DFT results

Ti4InPN2 in P-6m2 was studied in DFT (r2SCAN), where its average Bader volume per Ti atom equals 9.5 Å3, its average Bader volume per In atom equals 25.2 Å3, its average Bader volume per P atom equals 18.7 Å3 and its average Bader volume per N atom equals 12.0 Å3.

Within DFT (r2SCAN), CaPd3 in I4/mmm is found to have an average Bader volume per Ca atom of 11.3 Å3 and an average Bader volume per Pd atom of 19.1 Å3.